First-principles data

| Crystal | System | Functional | Energy relative to the unstrained structure [meV/atom] | Half-trace of the in-plane stress tensor (compression negative) [GPa] |
|---|---|---|---|---|
| GaAs | +1.5% biaxial strain in the (001) plane | GGA-PBE | 3.290 | 1.443 |